Calculated properties

[r²SCAN+rVV10] V2AlC(0001) deposited on PtS(101): shortest distance across = 2.21 Å, interface dipole = -0.343 eV